Relaxed structures from a DFT study of the reaction O-H* + MgCp2 → O-Mg(C5H5)* + CpH (first ligand exchange) on hydroxylated anatase TiO2(001), with 4.7 terminal OH per nm²

They can include metastable forms and reference structures, such as a clean host or a free molecule. Learned potentials proposed many of the starting structures, and made any amorphous part.

A slab (C10H22MgO78Ti36), relaxed in r2SCAN+rVV10 with the first 63 atoms held:
147
Lattice="11.3252 0 0 0 11.3252 0 0 0 30" pbc="T T F"
H 8.209 0.358 6
H 1.219 0.565 6.51
H 5.074 3.08 6.616
O 7.602 0.597 6.709
H 11.316 2.146 6.725
O 0.296 0.587 6.818
O 3.492 0.589 6.821
H 3.692 1.567 6.768
H 7.426 2.144 6.76
O 11.254 3.138 6.787
O 4.137 3.077 6.883
O 7.269 3.125 6.881
O 0.017 5.879 7.621
O 3.733 5.895 7.627
O 7.56 5.909 7.598
O 11.28 9.149 7.622
O 3.805 9.166 7.598
O 7.571 9.197 7.658
Ti 11.31 4.165 8.206
Ti 3.755 10.856 8.22
Ti 7.536 10.867 8.233
Ti 3.772 4.221 8.28
Ti 7.527 4.213 8.252
Ti 11.322 10.812 8.269
Ti -0.001 7.499 8.414
Ti 3.772 7.538 8.405
Ti 7.549 7.511 8.417
O 5.666 11.151 8.643
O 1.909 3.917 8.657
O 9.411 4.004 8.693
O 9.453 11.131 8.65
O 5.644 4.198 8.778
O 5.663 7.532 8.775
O 9.434 7.519 8.785
O 1.884 7.566 8.78
O 1.871 10.9 8.752
O 3.765 3.738 10.233
O 7.541 3.722 10.218
O 11.323 3.737 10.187
O 7.551 11.246 10.197
O 11.315 11.25 10.237
O 3.781 11.277 10.204
O 3.774 7.502 10.328
O 7.546 7.479 10.333
O 11.324 7.494 10.337
Ti 1.874 3.714 10.639
Ti 9.431 3.734 10.633
Ti 5.655 11.305 10.639
Ti 9.438 11.298 10.65
Ti 5.659 3.75 10.664
Ti 1.887 7.501 10.727
Ti 5.658 7.518 10.728
Ti 9.437 7.509 10.728
Ti 1.89 11.271 10.658
O 1.876 1.839 11.058
O 5.665 1.846 11.059
O 9.434 1.844 11.06
O 1.883 5.615 11.093
O 5.657 5.631 11.125
O 9.435 5.617 11.103
O 1.894 9.389 11.119
O 5.66 9.404 11.093
O 9.427 9.398 11.096
O 5.657 11.297 12.625
O 9.405 11.285 12.615
O 1.874 3.723 12.67
O 5.669 3.73 12.689
O 9.427 3.721 12.682
O 1.882 7.513 12.68
O 5.639 7.519 12.7
O 9.458 7.505 12.701
O 1.895 11.294 12.654
Ti 1.881 9.412 13.035
Ti 5.654 9.417 13.024
Ti 9.426 9.405 13.022
Ti 9.409 1.843 13.068
Ti 1.883 1.862 13.087
Ti 5.654 1.853 13.086
Ti 1.89 5.611 13.103
Ti 5.664 5.602 13.13
Ti 9.447 5.584 13.133
O 3.766 9.432 13.431
O 7.541 9.375 13.418
O 11.318 9.442 13.428
O 3.764 1.839 13.533
O 7.534 1.82 13.506
O 11.311 1.8 13.505
O 0.005 5.6 13.558
O 3.777 5.604 13.551
O 7.556 5.64 13.577
O 9.406 1.525 14.999
O 1.895 5.991 15.015
O 1.879 9.397 15.002
O 5.659 9.478 14.974
O 9.421 9.483 14.977
O 5.675 1.624 15.051
O 1.855 1.727 15.081
O 9.471 5.731 15.114
O 5.644 5.773 15.104
Ti 3.772 9.45 15.337
Ti 7.541 9.38 15.332
Ti 11.31 9.442 15.333
Ti 11.319 1.442 15.448
Ti 7.547 1.362 15.479
Ti 3.776 1.46 15.505
Ti 0.019 6.063 15.535
Ti 3.777 6.088 15.52
Ti 7.556 6.02 15.556
O 11.231 7.761 16.046
O 3.857 7.782 16.064
O 7.553 7.751 16.1
O 7.509 11.049 16.134
O 0.01 11.1 16.108
O 3.741 11.107 16.124
O 10.951 2.689 16.764
O 3.842 2.589 16.901
O 7.723 2.423 17.004
H 10.018 2.717 17.031
H 3.686 4.137 17.039
O 7.552 5.018 16.998
H 7.588 4.031 17.071
H 0.177 4.143 17.052
O 0.403 5.118 17.083
O 3.484 5.124 17.059
H 1.871 8.361 17.455
H 7.3 2.091 17.806
H 3.549 2.266 17.821
C 1.866 7.877 18.416
Mg 1.979 5.527 18.465
H 11.017 7.566 18.807
H 0.694 1.804 18.899
H 4.037 7.755 18.922
H 3.023 0.518 19.072
C 0.716 7.466 19.136
C 1.622 2.23 19.245
C 3.009 7.561 19.193
C 2.855 1.556 19.328
C 1.796 3.541 19.754
C 3.798 2.441 19.901
H 4.837 2.222 20.105
H 0.979 4.178 20.087
C 3.151 3.656 20.179
C 1.149 6.887 20.348
C 2.562 6.952 20.385
H 3.595 4.5 20.682
H 0.513 6.484 21.122
H 3.188 6.62 21.2

A slab (C10H22MgO78Ti36), relaxed in r2SCAN+rVV10 with the first 63 atoms held:
147
Lattice="11.3252 0 0 0 11.3252 0 0 0 30" pbc="T T F"
H 8.209 0.358 6
H 1.219 0.565 6.51
H 5.074 3.08 6.616
O 7.602 0.597 6.709
H 11.316 2.146 6.725
O 0.296 0.587 6.818
O 3.492 0.589 6.821
H 3.692 1.567 6.768
H 7.426 2.144 6.76
O 11.254 3.138 6.787
O 4.137 3.077 6.883
O 7.269 3.125 6.881
O 0.017 5.879 7.621
O 3.733 5.895 7.627
O 7.56 5.909 7.598
O 11.28 9.149 7.622
O 3.805 9.166 7.598
O 7.571 9.197 7.658
Ti 11.31 4.165 8.206
Ti 3.755 10.856 8.22
Ti 7.536 10.867 8.233
Ti 3.772 4.221 8.28
Ti 7.527 4.213 8.252
Ti 11.322 10.812 8.269
Ti -0.001 7.499 8.414
Ti 3.772 7.538 8.405
Ti 7.549 7.511 8.417
O 5.666 11.151 8.643
O 1.909 3.917 8.657
O 9.411 4.004 8.693
O 9.453 11.131 8.65
O 5.644 4.198 8.778
O 5.663 7.532 8.775
O 9.434 7.519 8.785
O 1.884 7.566 8.78
O 1.871 10.9 8.752
O 3.765 3.738 10.233
O 7.541 3.722 10.218
O 11.323 3.737 10.187
O 7.551 11.246 10.197
O 11.315 11.25 10.237
O 3.781 11.277 10.204
O 3.774 7.502 10.328
O 7.546 7.479 10.333
O 11.324 7.494 10.337
Ti 1.874 3.714 10.639
Ti 9.431 3.734 10.633
Ti 5.655 11.305 10.639
Ti 9.438 11.298 10.65
Ti 5.659 3.75 10.664
Ti 1.887 7.501 10.727
Ti 5.658 7.518 10.728
Ti 9.437 7.509 10.728
Ti 1.89 11.271 10.658
O 1.876 1.839 11.058
O 5.665 1.846 11.059
O 9.434 1.844 11.06
O 1.883 5.615 11.093
O 5.657 5.631 11.125
O 9.435 5.617 11.103
O 1.894 9.389 11.119
O 5.66 9.404 11.093
O 9.427 9.398 11.096
O 5.656 11.297 12.627
O 9.406 11.284 12.614
O 1.876 3.723 12.671
O 5.665 3.729 12.69
O 9.428 3.721 12.684
O 1.879 7.513 12.68
O 5.642 7.518 12.701
O 9.455 7.505 12.701
O 1.897 11.295 12.656
Ti 1.88 9.412 13.033
Ti 5.656 9.417 13.021
Ti 9.426 9.405 13.021
Ti 9.411 1.841 13.064
Ti 1.885 1.862 13.083
Ti 5.656 1.853 13.083
Ti 1.887 5.612 13.102
Ti 5.662 5.602 13.129
Ti 9.444 5.584 13.129
O 3.766 9.427 13.431
O 7.542 9.378 13.42
O 11.318 9.442 13.43
O 3.766 1.832 13.538
O 7.534 1.819 13.504
O 11.315 1.798 13.504
O 0.003 5.602 13.559
O 3.774 5.606 13.553
O 7.554 5.635 13.581
O 9.408 1.512 14.992
O 1.892 5.997 15.016
O 1.879 9.405 15.004
O 5.658 9.478 14.977
O 9.422 9.485 14.98
O 5.677 1.634 15.054
O 1.859 1.744 15.088
O 9.469 5.743 15.116
O 5.64 5.782 15.107
Ti 7.541 9.383 15.332
Ti 11.311 9.449 15.333
Ti 3.772 9.451 15.332
Ti 11.32 1.448 15.443
Ti 7.549 1.364 15.474
Ti 3.777 1.465 15.503
Ti 0.015 6.073 15.531
Ti 3.773 6.094 15.516
Ti 7.553 6.025 15.555
O 3.848 7.787 16.068
O 7.551 7.755 16.102
O 11.24 7.769 16.055
O 0.016 11.108 16.109
O 3.741 11.116 16.115
O 7.507 11.053 16.135
O 10.928 2.706 16.745
O 3.87 2.601 16.908
O 7.757 2.426 16.999
H 9.988 2.732 16.988
H 0.151 4.147 17.039
H 3.688 4.136 17.026
O 7.547 5.02 16.997
H 7.592 4.033 17.069
O 0.393 5.12 17.08
O 3.474 5.121 17.053
H 1.877 8.384 17.522
H 7.381 2.074 17.814
H 3.641 2.283 17.832
Mg 1.958 5.506 18.434
C 1.88 7.863 18.465
H 11.033 7.568 18.876
H 4.055 7.682 18.927
H 2.737 0.364 19.017
H 0.484 1.792 18.959
C 0.735 7.439 19.184
C 3.029 7.496 19.208
C 2.641 1.405 19.297
C 1.453 2.161 19.256
C 1.736 3.468 19.732
C 3.664 2.232 19.795
H 4.69 1.942 19.977
C 3.106 3.501 20.088
H 0.979 4.167 20.08
C 1.176 6.801 20.363
C 2.592 6.838 20.379
H 3.627 4.319 20.56
H 0.545 6.379 21.131
H 3.226 6.462 21.168

A slab (C10H22MgO78Ti36), relaxed in r2SCAN+rVV10 with the first 63 atoms held:
147
Lattice="11.3252 0 0 0 11.3252 0 0 0 30" pbc="T T F"
H 8.209 0.358 6
H 1.219 0.565 6.51
H 5.074 3.08 6.616
O 7.602 0.597 6.709
H 11.316 2.146 6.725
O 0.296 0.587 6.818
O 3.492 0.589 6.821
H 3.692 1.567 6.768
H 7.426 2.144 6.76
O 11.254 3.138 6.787
O 4.137 3.077 6.883
O 7.269 3.125 6.881
O 0.017 5.879 7.621
O 3.733 5.895 7.627
O 7.56 5.909 7.598
O 11.28 9.149 7.622
O 3.805 9.166 7.598
O 7.571 9.197 7.658
Ti 11.31 4.165 8.206
Ti 3.755 10.856 8.22
Ti 7.536 10.867 8.233
Ti 3.772 4.221 8.28
Ti 7.527 4.213 8.252
Ti 11.322 10.812 8.269
Ti -0.001 7.499 8.414
Ti 3.772 7.538 8.405
Ti 7.549 7.511 8.417
O 5.666 11.151 8.643
O 1.909 3.917 8.657
O 9.411 4.004 8.693
O 9.453 11.131 8.65
O 5.644 4.198 8.778
O 5.663 7.532 8.775
O 9.434 7.519 8.785
O 1.884 7.566 8.78
O 1.871 10.9 8.752
O 3.765 3.738 10.233
O 7.541 3.722 10.218
O 11.323 3.737 10.187
O 7.551 11.246 10.197
O 11.315 11.25 10.237
O 3.781 11.277 10.204
O 3.774 7.502 10.328
O 7.546 7.479 10.333
O 11.324 7.494 10.337
Ti 1.874 3.714 10.639
Ti 9.431 3.734 10.633
Ti 5.655 11.305 10.639
Ti 9.438 11.298 10.65
Ti 5.659 3.75 10.664
Ti 1.887 7.501 10.727
Ti 5.658 7.518 10.728
Ti 9.437 7.509 10.728
Ti 1.89 11.271 10.658
O 1.876 1.839 11.058
O 5.665 1.846 11.059
O 9.434 1.844 11.06
O 1.883 5.615 11.093
O 5.657 5.631 11.125
O 9.435 5.617 11.103
O 1.894 9.389 11.119
O 5.66 9.404 11.093
O 9.427 9.398 11.096
O 1.886 11.289 12.647
O 5.656 11.289 12.609
O 9.427 11.296 12.632
O 1.871 3.724 12.673
O 5.679 3.728 12.691
O 9.42 3.728 12.677
O 1.888 7.511 12.678
O 5.644 7.517 12.702
O 9.45 7.509 12.695
Ti 1.884 9.409 13.038
Ti 5.661 9.413 13.027
Ti 9.43 9.414 13.026
Ti 5.656 1.839 13.077
Ti 1.878 1.853 13.094
Ti 9.425 1.862 13.091
Ti 1.884 5.606 13.105
Ti 5.67 5.593 13.137
Ti 9.435 5.594 13.131
O 3.769 9.435 13.434
O 7.546 9.402 13.417
O 11.324 9.433 13.428
O 7.545 1.816 13.511
O 11.307 1.833 13.529
O 3.769 1.85 13.505
O -0.001 5.609 13.549
O 3.778 5.605 13.556
O 7.55 5.649 13.579
O 5.657 1.479 14.991
O 1.888 1.609 15.041
O 1.887 5.981 15.013
O 1.882 9.373 15.002
O 9.431 9.447 14.971
O 5.663 9.467 14.976
O 9.405 1.669 15.075
O 5.644 5.731 15.124
O 9.465 5.759 15.1
Ti 3.777 9.416 15.343
Ti 7.547 9.399 15.341
Ti 11.316 9.427 15.338
Ti 3.774 1.389 15.473
Ti 7.541 1.386 15.479
Ti 11.314 1.427 15.498
Ti 0.007 6.071 15.524
Ti 3.772 6.056 15.519
Ti 7.557 6.034 15.578
O 3.86 7.744 16.07
O 7.544 7.76 16.108
O 11.246 7.759 16.076
O 7.566 11.048 16.133
O 3.736 11.052 16.148
O 11.323 11.074 16.128
O 3.954 2.531 16.868
O 7.231 2.517 16.896
O 0.021 2.558 16.893
H 0.134 4.098 16.998
H 3.673 4.086 16.991
O 3.428 5.057 17.039
O 7.613 5.074 17.047
H 7.596 4.084 17.104
O 0.332 5.085 17.05
H 6.3 2.542 17.173
H 1.915 8.334 17.541
H 0.429 2.311 17.798
H 3.581 2.288 17.797
Mg 1.887 5.441 18.431
C 1.902 7.797 18.475
H 4.071 7.524 18.924
H 11.046 7.587 18.894
H 1.979 0.202 19.033
C 0.744 7.411 19.194
C 3.039 7.374 19.208
C 2.01 1.257 19.272
H 4.183 1.635 19.539
C 3.176 2.026 19.459
C 0.898 2.09 19.467
H 11.195 1.762 19.556
C 2.78 3.345 19.82
C 1.376 3.391 19.815
H 3.45 4.131 20.145
H 0.758 4.189 20.21
C 1.164 6.74 20.361
C 2.582 6.715 20.371
H 0.519 6.34 21.13
H 3.202 6.296 21.149

A slab (C10H22MgO78Ti36), relaxed in r2SCAN+rVV10 with the first 63 atoms held:
147
Lattice="11.3252 0 0 0 11.3252 0 0 0 30" pbc="T T F"
H 8.209 0.358 6
H 1.219 0.565 6.51
H 5.074 3.08 6.616
O 7.602 0.597 6.709
H 11.316 2.146 6.725
O 0.296 0.587 6.818
O 3.492 0.589 6.821
H 3.692 1.567 6.768
H 7.426 2.144 6.76
O 11.254 3.138 6.788
O 4.137 3.077 6.883
O 7.269 3.125 6.881
O 0.017 5.879 7.621
O 3.733 5.895 7.627
O 7.56 5.909 7.598
O 11.28 9.149 7.622
O 3.805 9.166 7.598
O 7.571 9.197 7.658
Ti 11.31 4.165 8.206
Ti 3.755 10.856 8.22
Ti 7.536 10.867 8.233
Ti 3.772 4.221 8.28
Ti 7.527 4.213 8.252
Ti 11.322 10.812 8.269
Ti -0.001 7.499 8.414
Ti 3.772 7.538 8.405
Ti 7.549 7.511 8.417
O 9.453 11.131 8.65
O 5.666 11.151 8.643
O 1.91 3.917 8.657
O 9.411 4.004 8.693
O 5.644 4.198 8.778
O 5.663 7.532 8.775
O 9.434 7.519 8.785
O 1.884 7.566 8.78
O 1.871 10.9 8.752
O 3.765 3.738 10.233
O 7.541 3.722 10.218
O 11.323 3.737 10.187
O 7.551 11.246 10.197
O 11.315 11.25 10.237
O 3.781 11.277 10.204
O 3.774 7.502 10.328
O 7.546 7.479 10.333
O 11.324 7.494 10.337
Ti 1.874 3.714 10.639
Ti 9.431 3.734 10.633
Ti 5.655 11.305 10.639
Ti 9.438 11.298 10.65
Ti 5.659 3.75 10.664
Ti 1.887 7.501 10.727
Ti 5.658 7.518 10.728
Ti 9.437 7.51 10.728
Ti 1.89 11.271 10.658
O 1.876 1.839 11.058
O 5.665 1.846 11.06
O 9.434 1.844 11.06
O 1.883 5.615 11.093
O 5.657 5.632 11.125
O 9.435 5.617 11.103
O 1.894 9.389 11.119
O 5.66 9.404 11.093
O 9.427 9.398 11.096
O 1.9 11.275 12.623
O 5.664 11.304 12.639
O 9.423 11.296 12.638
O 1.873 3.714 12.673
O 5.669 3.732 12.691
O 9.436 3.725 12.68
O 1.886 7.495 12.7
O 5.656 7.531 12.671
O 9.441 7.508 12.686
Ti 1.889 9.393 13.04
Ti 5.658 9.426 13.029
Ti 9.436 9.414 13.029
Ti 1.893 1.822 13.075
Ti 5.661 1.869 13.105
Ti 9.432 1.865 13.099
Ti 1.875 5.575 13.12
Ti 5.663 5.625 13.107
Ti 9.436 5.602 13.127
O -0.001 9.401 13.425
O 3.774 9.409 13.438
O 7.546 9.384 13.422
O 3.781 1.847 13.526
O 11.316 1.815 13.503
O 3.767 5.613 13.533
O 7.546 5.603 13.548
O 7.551 1.82 13.553
O 0.002 5.609 13.574
O 1.879 1.417 14.964
O 5.649 6.051 15.003
O 5.664 9.423 14.983
O 9.433 9.426 14.975
O 1.885 9.462 14.993
O 5.655 1.722 15.092
O 9.457 1.701 15.095
O 1.909 5.776 15.107
O 9.419 5.878 15.068
Ti 7.546 9.401 15.338
Ti 11.324 9.399 15.345
Ti 3.774 9.426 15.359
Ti 0.006 1.387 15.462
Ti 3.756 1.421 15.507
Ti 7.533 1.445 15.529
Ti 3.771 6.096 15.484
Ti 7.536 6.092 15.517
Ti 11.312 6.053 15.558
O 0.015 7.771 16.134
O 3.732 7.774 16.122
O 3.818 11.065 16.148
O 7.556 11.094 16.086
O 11.277 11.052 16.131
O 7.567 7.798 16.155
O 0.4 2.509 16.869
O 3.423 2.488 16.896
O 4.115 4.957 16.896
O 7.318 5.008 16.894
H 3.659 3.459 16.969
H 7.467 4.028 17.036
H 0.032 4.055 17.026
O 11.257 5.044 16.993
H 1.353 2.516 17.091
O 7.581 2.466 17.056
H 5.046 4.959 17.179
H 9.383 0.33 17.713
H 7.996 2.092 17.856
H 2.1 11.217 18.028
H 0.943 8.823 18.49
C 9.326 0.529 18.773
H 10.266 2.548 18.986
C 1.852 10.806 18.995
C 1.243 9.547 19.236
C 9.808 1.686 19.45
H 8.401 9.978 19.548
C 8.838 10.946 19.747
Mg 11.138 11.195 20.033
C 2.106 0.094 20.248
H 2.58 1.052 20.398
C 1.119 9.383 20.64
C 9.62 1.481 20.839
C 9.025 0.208 21.021
H 0.707 8.52 21.143
C 1.652 10.539 21.266
H 9.871 2.183 21.62
H 8.743 11.095 21.967
H 1.719 10.712 22.33

A slab (H12O78Ti36), relaxed in r2SCAN+rVV10 with the first 63 atoms held:
126
Lattice="11.3252 0 0 0 11.3252 0 0 0 30" pbc="T T F"
H 8.209 0.358 6
H 1.219 0.565 6.51
H 5.074 3.08 6.616
O 7.602 0.597 6.709
H 11.316 2.146 6.725
O 0.296 0.587 6.818
O 3.492 0.589 6.821
H 3.692 1.567 6.768
H 7.426 2.144 6.76
O 11.254 3.138 6.788
O 4.137 3.077 6.883
O 7.269 3.125 6.881
O 0.017 5.879 7.621
O 3.733 5.895 7.627
O 7.56 5.909 7.598
O 11.28 9.149 7.622
O 3.805 9.166 7.598
O 7.571 9.197 7.658
Ti 11.31 4.165 8.206
Ti 3.755 10.856 8.22
Ti 7.536 10.867 8.233
Ti 3.772 4.221 8.28
Ti 7.527 4.213 8.252
Ti 11.322 10.812 8.269
Ti -0.001 7.499 8.414
Ti 3.772 7.538 8.405
Ti 7.549 7.511 8.417
O 9.453 11.131 8.65
O 5.666 11.151 8.643
O 1.91 3.917 8.657
O 9.411 4.004 8.693
O 5.644 4.198 8.778
O 5.663 7.532 8.775
O 9.434 7.519 8.785
O 1.884 7.566 8.78
O 1.871 10.9 8.752
O 3.765 3.738 10.233
O 7.541 3.722 10.218
O 11.323 3.737 10.187
O 7.551 11.246 10.197
O 11.315 11.25 10.237
O 3.781 11.277 10.204
O 3.774 7.502 10.328
O 7.546 7.479 10.333
O 11.324 7.494 10.337
Ti 1.874 3.714 10.639
Ti 9.431 3.734 10.633
Ti 5.655 11.305 10.639
Ti 9.438 11.298 10.65
Ti 5.659 3.75 10.664
Ti 1.887 7.501 10.727
Ti 5.658 7.518 10.728
Ti 9.437 7.51 10.728
Ti 1.89 11.271 10.658
O 1.876 1.839 11.058
O 5.665 1.846 11.06
O 9.434 1.844 11.06
O 1.883 5.615 11.093
O 5.657 5.632 11.125
O 9.435 5.617 11.103
O 1.894 9.389 11.119
O 5.66 9.404 11.093
O 9.427 9.398 11.096
O 1.899 11.278 12.628
O 5.659 11.303 12.636
O 9.426 11.294 12.636
O 1.872 3.713 12.673
O 5.668 3.729 12.693
O 9.433 3.723 12.68
O 1.885 7.495 12.699
O 5.655 7.532 12.67
O 9.438 7.508 12.687
Ti 1.887 9.394 13.04
Ti 5.657 9.426 13.028
Ti 9.437 9.413 13.028
Ti 1.887 1.823 13.083
Ti 5.654 1.865 13.107
Ti 9.436 1.864 13.095
Ti 1.875 5.576 13.119
Ti 5.661 5.623 13.106
Ti 9.434 5.601 13.127
O -0.001 9.398 13.424
O 3.774 9.409 13.435
O 7.546 9.388 13.423
O 3.779 1.839 13.536
O 7.551 1.804 13.549
O 11.314 1.807 13.507
O 3.765 5.61 13.531
O 7.543 5.602 13.546
O -0.001 5.608 13.572
O 1.871 1.461 14.986
O 5.645 6.063 14.997
O 5.665 9.446 14.983
O 9.434 9.431 14.972
O 1.884 9.466 14.989
O 5.663 1.717 15.095
O 9.453 1.707 15.092
O 1.909 5.786 15.104
O 9.414 5.877 15.067
Ti 7.549 9.412 15.337
Ti 11.323 9.399 15.346
Ti 3.774 9.438 15.356
Ti 3.753 1.426 15.522
Ti 7.538 1.439 15.516
Ti 11.322 1.385 15.479
Ti 3.769 6.108 15.481
Ti 7.531 6.103 15.511
Ti 11.311 6.053 15.554
O 0.012 7.772 16.126
O 3.736 7.786 16.12
O 7.562 7.806 16.147
O 7.572 11.101 16.101
O 11.278 11.052 16.136
O 3.805 11.067 16.161
O 0.321 2.495 16.915
O 3.48 2.495 16.912
O 4.118 4.978 16.897
O 7.294 5.031 16.898
O 7.59 2.492 17.041
H 3.684 3.473 16.977
H 7.443 4.05 17.015
H 11.319 4.053 17.042
O 11.254 5.044 16.986
H 1.252 2.484 17.202
H 5.05 4.987 17.178
H 8.105 2.2 17.8

A slab (C5H16MgO78Ti36), relaxed in r2SCAN+rVV10 with the first 63 atoms held:
136
Lattice="11.3252 0 0 0 11.3252 0 0 0 30" pbc="T T F"
H 8.209 0.358 6
H 1.219 0.565 6.51
H 5.074 3.08 6.616
O 7.602 0.597 6.709
H 11.316 2.146 6.725
O 0.296 0.587 6.818
O 3.492 0.589 6.821
H 3.692 1.567 6.768
H 7.426 2.144 6.76
O 11.254 3.138 6.787
O 4.137 3.077 6.883
O 7.269 3.125 6.881
O 0.017 5.879 7.621
O 3.733 5.895 7.627
O 7.56 5.909 7.598
O 11.28 9.149 7.622
O 3.805 9.166 7.598
O 7.571 9.197 7.658
Ti 11.31 4.165 8.206
Ti 3.755 10.856 8.22
Ti 7.536 10.867 8.233
Ti 3.772 4.221 8.28
Ti 7.527 4.213 8.252
Ti 11.322 10.812 8.269
Ti -0.001 7.499 8.414
Ti 3.772 7.538 8.405
Ti 7.549 7.511 8.417
O 5.666 11.151 8.643
O 1.909 3.917 8.657
O 9.411 4.004 8.693
O 9.453 11.131 8.65
O 5.644 4.198 8.778
O 5.663 7.532 8.775
O 9.434 7.519 8.785
O 1.884 7.566 8.78
O 1.871 10.9 8.752
O 3.765 3.738 10.233
O 7.541 3.722 10.218
O 11.323 3.737 10.187
O 7.551 11.246 10.197
O 11.315 11.25 10.237
O 3.781 11.277 10.204
O 3.774 7.502 10.328
O 7.546 7.479 10.333
O 11.324 7.494 10.337
Ti 1.874 3.714 10.639
Ti 9.431 3.734 10.633
Ti 5.655 11.305 10.639
Ti 9.438 11.298 10.65
Ti 5.659 3.75 10.664
Ti 1.887 7.501 10.727
Ti 5.658 7.518 10.728
Ti 9.437 7.509 10.728
Ti 1.89 11.271 10.658
O 1.876 1.839 11.058
O 5.665 1.846 11.059
O 9.434 1.844 11.06
O 1.883 5.615 11.093
O 5.657 5.631 11.125
O 9.435 5.617 11.103
O 1.894 9.389 11.119
O 5.66 9.404 11.093
O 9.427 9.398 11.096
O 1.877 11.279 12.622
O 5.673 11.298 12.632
O 9.439 11.298 12.637
O 1.883 3.722 12.676
O 5.674 3.735 12.689
O 9.407 3.729 12.683
O 1.884 7.508 12.687
O 5.652 7.517 12.693
O 9.435 7.51 12.689
Ti 1.879 9.402 13.039
Ti 5.666 9.423 13.026
Ti 9.449 9.414 13.029
Ti 1.86 1.825 13.078
Ti 5.67 1.862 13.095
Ti 9.455 1.854 13.121
Ti 1.881 5.586 13.09
Ti 5.647 5.61 13.134
Ti 9.421 5.59 13.113
O 0.002 9.444 13.436
O 3.775 9.439 13.426
O 7.554 9.404 13.416
O 3.785 1.826 13.496
O 7.546 1.812 13.548
O 11.32 1.883 13.525
O 3.764 5.634 13.543
O 11.308 5.652 13.512
O 7.534 5.645 13.588
O 1.908 1.393 14.959
O 1.862 5.845 15.029
O 1.895 9.412 14.997
O 5.672 9.39 14.972
O 9.433 9.393 14.977
O 9.43 1.625 15.083
O 5.652 1.661 15.081
O 5.617 5.775 15.124
O 9.458 5.781 15.099
Ti 3.779 9.398 15.336
Ti 7.556 9.361 15.329
Ti 3.765 1.352 15.437
Ti 0.001 9.431 15.371
Ti 7.552 1.383 15.508
Ti 3.747 6.059 15.533
Ti 11.312 6.093 15.476
Ti 0.029 1.398 15.565
Ti 7.534 6.016 15.563
O 3.793 7.742 16.108
O 7.547 7.735 16.124
O 11.322 7.751 16.112
O 3.85 11.025 16.139
O 7.553 11.041 16.1
O 11.293 10.995 16.225
O 0.332 2.465 16.846
O 3.412 2.506 16.816
O 0.182 5.007 16.979
O 7.558 4.988 16.989
O 3.352 5.091 17.034
O 7.524 2.405 17.057
H 7.511 3.999 17.091
H 10.795 4.362 17.108
Mg 1.798 3.727 17.445
H 3.986 2.65 17.599
H 7.931 2.035 17.848
H 3.72 5.189 17.96
H 2.424 1.774 19.631
H 4.931 2.717 19.678
C 2.713 2.816 19.664
C 4.027 3.313 19.679
C 1.823 3.925 19.756
C 3.964 4.725 19.807
H 0.751 3.865 19.904
C 2.61 5.098 19.866
H 4.812 5.389 19.916
H 2.229 6.104 19.973
